Simulation summary

[DFT (PBEsol)] AlGaSe5 (No. 82): static ε_r = 20.7
[DFT (PBEsol)] ScYAl2N4 (No. 10) (remark: doubtful): static ε_r = 36.5
[SOGGA] SrLa2S2H4 (I4/mmm): static ε_r = 14.2
[DFT (PBEsol)] Na3Cu2AuC6 (No. 12) (remark: doubtful): static ε_r = 7.3
[DFT (PBEsol)] CdLaLuSiO6 (R3): static ε_r = 19.8
[r2SCAN meta-GGA] CaInAlTe4 (P4/nbm) (remark: doubtful): static ε_r = 13.9
[DFT (PBEsol)] MgB2GeO6 (No. 148): static ε_r = 8.7
[r2SCAN meta-GGA] CsRbP2F8 (C2): static ε_r = 5.9
[DFT (PBEsol)] Rb2TiBr6 (Fm-3m): static ε_r = 9.9
[r2SCAN meta-GGA] lanthanum oxide (No. 62): static ε_r = 38.4; vs experiment: La2O3 (P-3m1): static permittivity = 30 (approximate value)
[DFT (PBEsol)] Lu2Zr2O7 (C2/m): static ε_r = 11.5
[DFT (PBEsol)] Mg2AlIn3Se8 (R-3m) (remark: doubtful): static ε_r = 13.7
[DFT (PBEsol)] calcium metavanadate (No. 12), (001)-plane biaxial strain: -3%: static ε_r = 10.0; vs experiment: unstrained CaV2O6 (C2/m): static permittivity = 10.2 (ceramic, microwave frequency)
[DFT (PBEsol)] Ti2Pt2TlSb (No. 122) (remark: doubtful): static ε_r = 27.7
[r2SCAN meta-GGA] SrGa4O7 (No. 15): static ε_r = 9.5
[r²SCAN+D3(BJ)-ATM] KNa2ZnH5 (No. 71), (001)-plane biaxial strain: -1%: static ε_r = 12.4
[r2SCAN meta-GGA] AgAuGa2Se4 (No. 10): static ε_r = 6.0
[DFT (PBEsol)] YInN2 (No. 122): static ε_r = 12.1
[SG4] silver aluminum telluride (No. 115) (remark: doubtful): static ε_r = 11.3
[DFT (PBEsol)] La3NOSe2 (No. 12): static ε_r = 21.1
[r²SCAN+D4] Ba6MgZnO8 (No. 155): static ε_r = 24.8
[r2SCAN meta-GGA] LiNbO3-type ZnSnO3 (R3c), +3% biaxial strain in the (11-20) plane: static ε_r = 18.0
[DFT (PBEsol)] ZrTi2Ni3Si3 (P3m1), +3% biaxial strain in the (0001) plane, other dimensions held (remark: doubtful): static ε_r = 28.6
[r2SCAN meta-GGA] HgCdC4N4S4 (No. 82): static ε_r = 6.7